Computed values

Calculations on HfZrSnSe6 (R3) with DFT (PBEsol) yield a density of states within about 0.4 eV of the Fermi energy of 0.232 states/eV per atom.

Calculations on orthorhombic WTiMo2Te8 (No. 25) (under 0.5 GPa pressure) with vdW-DF-cx yield a density of states within about 0.4 eV of the Fermi energy of 0.475 states/eV per atom.

Calculations on hexagonal Nb2NiAl3 (No. 194) with DFT-LDA yield a density of states within about 0.4 eV of the Fermi energy of 0.462 states/eV per atom.

Calculations on orthorhombic SrPd3Au2 (No. 65) with AM05 (remark: doubtful: the average over energy may be far from the value at the Fermi level itself, and can even change the other way) yield a density of states within about 0.4 eV of the Fermi energy of 0.562 states/eV per atom.

With mBEEF, we obtain for cubic Hf3Sn (No. 223) a density of states within about 0.4 eV of the Fermi energy of 1.064 states/eV per atom.

Calculations on orthorhombic Ta2NbV3Mn6 (No. 65) (biaxial ε∥ = +2%, (010) plane) with mBEEF yield a density of states within about 0.4 eV of the Fermi energy of 0.367 states/eV per atom.

With WC, we obtain for cubic La6Sc2SO (No. 225) a density of states within about 0.4 eV of the Fermi energy of 1.311 states/eV per atom.

With WC, we obtain for tetragonal ZrTaV2Ge2 (No. 99) a density of states within about 0.4 eV of the Fermi energy of 0.512 states/eV per atom.

With r2SCAN+rVV10, we obtain for orthorhombic HfZr2Co6Sn3 (No. 71) a density of states within about 0.4 eV of the Fermi energy of 0.253 states/eV per atom, a spin polarization near EF of 54.84 % and a largest local magnetic moment (spin contribution) of 1.226 Bohr magnetons.

With optB88-vdW, we obtain for Ca3LaFe4C4 (I4mm) (-1% biaxial strain in the (100) plane) a density of states within about 0.4 eV of the Fermi energy of 0.780 states/eV per atom.

Calculations on hexagonal MoB2 (No. 194) with DFT (PBEsol) yield a density of states within about 0.4 eV of the Fermi energy of 0.267 states/eV per atom, a GH of 233.2 GPa, a Hill Young's modulus EH of 561.5 GPa, an elastic stiffness coefficient c11 of 594.4 GPa, an elastic stiffness coefficient c12 of 138.4 GPa and an elastic stiffness coefficient c13 of 171.6 GPa. When MoB2 (phase not stated) is measured, the Young's modulus is 569 GPa.

Calculations on orthorhombic YAuAgAl (No. 44) with hybrid DFT (HSE06) yield a density of states within about 0.4 eV of the Fermi energy of 0.319 states/eV per atom.

Calculations on orthorhombic La2Au (No. 71) with DFT (PBEsol) yield a density of states within about 0.4 eV of the Fermi energy of 1.425 states/eV per atom, a max. Γ phonon freq. (computed cell) of 107.6 1/cm, an unscreened plasma energy averaged over polarisation directions of 3.911 eV and a mean ρ0 × λ over crystal directions of 12.61 10⁻¹⁶ Ω m².

With DFT (PBEsol), we obtain for hexagonal ordered Sn0.5Ge0.5 (No. 187) a density of states within about 0.4 eV of the Fermi energy of 0.105 states/eV per atom.

Calculations on monoclinic Fe6Co4NiPt (No. 12) with DFT (r2SCAN) (remark: doubtful: it relaxed to a cell whose proportions differ from the given one's by over 8%) yield a density of states within about 0.4 eV of the Fermi energy of 0.743 states/eV per atom, a spin polarization near EF of -62.66 % and a largest local magnetic moment (spin contribution) of 3.136 Bohr magnetons.

With hybrid DFT (HSE06), we obtain for trigonal GaAl5N3As3 (No. 156) (in the GaAl5N3P3 lattice) a density of states within about 0.4 eV of the Fermi energy of 0.045 states/eV per atom.